Simulation summary

Ga2Zr6C in No. 14, (1 0 0)-oriented surface by r²SCAN → work function 3.70 eV
Au2Pt6YNaB2 in No. 191, (0001)-oriented surface by r²SCAN → work function 4.05 eV
NiY2N in No. 63, (1 3 0)-oriented surface, spin-unpolarized by r²SCAN → work function 3.59 eV
Pt2Ni3Te in No. 129, (0 0 1)-oriented surface by r²SCAN → work function 4.42 eV
Zr6In2C in Fm-3m, (301) surface by r²SCAN → work function 3.67 eV
Ti5Ga2 in P21/m, (10-2) surface by GGA-PBEsol → work function 3.92 eV
CoFeSc in No. 74, (1 0 1)-oriented surface by r²SCAN → work function 3.06 eV
CoFe6Mn in No. 123, (1 1 0)-oriented surface by r²SCAN → work function 4.70 eV